Simulation summary

compound & case & method & remark & result \\
\hline
aqueous cleavage of the Ge-Ge bond of Ge(OGeH3)2(GeH3)-GeH3 (a cluster model of germanium under its native oxide) by F⁻ & 3 further explicit waters, etchant at 1 mol/L, direct path with no adduct & ωB97M-V/C-PCM//B3LYP-D4 & this method missed its lab check; no saddle was found, so a constrained structure stands in for it; in ωB97M-V/SMD it lies below a neighboring minimum, so is no barrier from that side & Gibbs energy of the second transition state relative to the separated reactants (Ge-O forms, 25 °C) 100.1 kJ/mol \\
the aqueous cleavage of the Si-O bond of Si(OH)2-O in the ring Si(OH)2O(SiH2O) (a cluster model of strained SiO2) by H2F3⁻ & 3 further explicit waters, etchant at 1 mol/L, associative path & r2SCAN-D4/SMD//B3LYP-D4 & this method missed its lab check; in ωB97M-V/SMD it lies below a neighboring minimum, so is no barrier from that side & Gibbs energy of the second transition state relative to the separated reactants (Si-O breaks and H transfer, 25 °C) -43.2 kJ/mol \\
NH3-promoted hydrolytic cleavage of the Si–O bond of Si(NH2)3-OSiH3 (a cluster representing silicon oxynitride) in water & 3 further explicit waters, etchant at 1 mol/L, associative path & ωB97M-V/C-PCM//B3LYP-D4 & this method missed its lab check; in ωB97M-V/SMD it lies below a neighboring minimum, so is no barrier from that side & Gibbs energy of the second transition state relative to the separated reactants (H transfer, 25 °C) 60.8 kJ/mol \\
splitting of the Sn–N bond of SnF3-NHSn(OH)3 (a molecular model of the oxidised surface of tin nitride) on reaction with HCl in water & 3 further explicit waters, etchant at 1 mol/L, its parts already together, a path on which the metal first binds the new group & r2SCAN-D4/SMD//B3LYP-D4 & this method missed its lab check; no saddle was found, so a constrained structure stands in for it; includes the metal's uptake of water; the metal may hold too few waters; forms with a further bridge, which can be much lower, were left out & Gibbs energy of the second transition state relative to the separated reactants (Sn-N breaks, 25 °C) -122.7 kJ/mol \\
Sc–O bond cleavage in ScF2(H2O)-OSc(OH)2(H2O) (a cluster model of Sc2O3) by H2O2 in aqueous solution with the reagent's O–O bond left intact & 3 further explicit waters, etchant at 1 mol/L, a path on which the metal first binds the new group & PBE0-D3(BJ)/SMD//B3LYP-D4 & this method missed its lab check; in ωB97M-V/SMD it lies below a neighboring minimum, so is no barrier from that side; includes the metal's uptake of water; the metal may hold too few waters; forms with a further bridge, which can be much lower, were left out & Gibbs energy of the second transition state relative to the separated reactants (H transfer, 25 °C) -66.8 kJ/mol; Gibbs energy of the third transition state relative to the separated reactants (H transfer, 25 °C) -79.9 kJ/mol \\
cleavage of the Si–N bond by aqueous H2F3⁻ in the Si(CH2SiH3)(OH)2-NHSiH3 cluster model of SiCN & 3 further explicit waters, etchant at 1 mol/L, associative path & ωB97M-V/SMD//B3LYP-D4 & this method missed its lab check; in ωB97M-V/SMD it lies below a neighboring minimum, so is no barrier from that side & Gibbs energy of the second transition state relative to the separated reactants (Si-N breaks, 25 °C) -5.3 kJ/mol \\